{"compound": "HfZrGe2O8", "space_group": "I-4", "method": "HSE06@PBE", "computed minimum direct band gap [eV]": 5.931}